Computed values

hexagonal CrNbN$_{2}$ [P$\bar{6}$m2, hexagonal], alternating spin-up and spin-down (0001) planes / PBE / calculated band gap: 0.00 eV
trigonal Na$_{3}$Cl$_{2}$I [P$\bar{3}$m1, trigonal], (0001) plane strained biaxially by +2.4% / GW (G₀W₀@LDA) / calculated band gap: 5.17 eV
monoclinic Mg$_{2}$GeSiO$_{6}$ [Cc, monoclinic], (010) plane strained biaxially by +2.4% / PBEsol / lattice constant a: 9.743 Å / lattice constant b: 8.742 Å / lattice constant c: 5.209 Å / density: 3.754 g/cm³ / mean distance to the nearest neighbour: 1.761 Å / shortest distance from Mg to its first shell of neighbours: 2.021 Å
hexagonal Ti$_{2}$TaC$_{2}$Si [P6$_{3}$mc, hexagonal], under biaxial strain of +2.25% in the (0001) plane, other dimensions fixed / PBE (remark: doubtful) / energy relative to the unstrained cell: 16.43 meV/atom